Calculations on B1 ZnO with r²SCAN yield a Fröhlich coupling constant αh of 2.5 and a Frohlich parameter (electron) of 1.1.
With r²SCAN, we obtain for monoclinic Mg(HSeO3)2 (space group P21/c, #14) a Fröhlich coupling constant αh of 7.1 and a Frohlich parameter (electron) of 3.4.
Calculations on Mo2Se3S (space group P3m1) with r²SCAN yield a Fröhlich coupling constant αh of 0.030 and a Frohlich parameter (electron) of 0.031.
With r²SCAN, we obtain for monoclinic SiCl3 (space group C2/m, #12) a Fröhlich coupling constant αh of 2.7 and a Frohlich parameter (electron) of 1.3.
Calculations on rhombohedral Y3InO6 (space group R-3, #148) with r²SCAN yield a Fröhlich coupling constant αh of 5.6 and a Frohlich parameter (electron) of 1.7.
With r²SCAN, we obtain for CdCN2 (space group R-3m) a Fröhlich coupling constant αh of 2.8 and a Frohlich parameter (electron) of 2.2.
With r²SCAN, we obtain for monoclinic Cu2ZnSiSeS3 (space group Cm, #8) a Fröhlich coupling constant αh of 0.66 and a Frohlich parameter (electron) of 0.33.
Calculations on Cu3TaTe4 (space group P-43m) with r²SCAN yield a Fröhlich coupling constant αh of 0.079 and a Frohlich parameter (electron) of 0.12.
Calculations on orthorhombic InVO4 (space group Cmcm, #63) with r²SCAN yield a Fröhlich coupling constant αh of 2.8 and a Frohlich parameter (electron) of 4.2.
With r²SCAN, we obtain for Li4Ta3NbO12 (space group R3) a Fröhlich coupling constant αh of 4.8 and a Frohlich parameter (electron) of 3.4.
With r²SCAN, we obtain for rhombohedral GaAlO3 (space group R32, #155) a Fröhlich coupling constant αh of 4.4 and a Frohlich parameter (electron) of 1.5.
With r²SCAN, we obtain for pyrochlore Ca2Ta2O7 a Fröhlich coupling constant αh of 4.2 and a Frohlich parameter (electron) of 2.5.
With r²SCAN, we obtain for orthorhombic Zn2PN3 (space group Cmc21, #36) a Fröhlich coupling constant αh of 1.3 and a Frohlich parameter (electron) of 0.78.
Calculations on m-HfO2 with r²SCAN yield a Fröhlich coupling constant αh of 3.7 and a Frohlich parameter (electron) of 2.8.
With r²SCAN, we obtain for zircon-type ScPO4 (space group I41/amd) a Fröhlich coupling constant αh of 4.3 and a Frohlich parameter (electron) of 6.2.
Calculations on monoclinic Sr2SiO4 with r²SCAN yield a Fröhlich coupling constant αh of 7.5 and a Frohlich parameter (electron) of 2.7.
With r²SCAN, we obtain for monoclinic ordered Mg0.25Zn0.75O (space group Cm, #8) a Fröhlich coupling constant αh of 2.7 and a Frohlich parameter (electron) of 0.94.
With r²SCAN, we obtain for monoclinic Cu3GaAl2Se6 (space group C2, #5) a Fröhlich coupling constant αh of 0.42 and a Frohlich parameter (electron) of 0.20.
With r²SCAN, we obtain for orthorhombic GeO (space group Pca21, #29) a Fröhlich coupling constant αh of 1.5 and a Frohlich parameter (electron) of 1.3.
With r²SCAN, we obtain for orthorhombic AuP (space group Imma, #74) a Fröhlich coupling constant αh of 0.037 and a Frohlich parameter (electron) of 0.032.
With r²SCAN, we obtain for 2H-WTe2 a Fröhlich coupling constant αh of 0.049 and a Frohlich parameter (electron) of 0.046.
With r²SCAN, we obtain for cubic ordered Hg0.25Cd0.75Se (space group P-43m, #215) a Fröhlich coupling constant αh of 1.2 and a Frohlich parameter (electron) of 0.38.
Calculations on tetragonal Hf2TiO6 (space group P42/mnm, #136) with r²SCAN yield a Fröhlich coupling constant αh of 3.1 and a Frohlich parameter (electron) of 4.9.
Calculations on cubic HfAuIn (space group F-43m, #216) with r²SCAN yield a Fröhlich coupling constant αh of 0.23 and a Frohlich parameter (electron) of 0.13.